{"compound": "Ir2BiO6", "space_group": "P-31m", "method": "SevenNet-0 (machine-learned potential)", "remark": "not the ground state; without LO-TO splitting", "maximum zone-center phonon frequency (no LO-TO splitting) [cm-1]": 546}